DFT results

Formula & Symmetry & Method & Absorptive part ε_2 of the interband dielectric function averaged from 800 to 2500 nm \\
\hline
tetragonal La2Cu4InGe3 & P-4m2, no. 115 & DFT-r2SCAN & 25 \\